DFT (PBEsol) gives NaSm2Rh2 intermetallic (No. 71) a f-electron excitation energy to the unoccupied bands in the Hubbard-I approximation of 5.3 eV.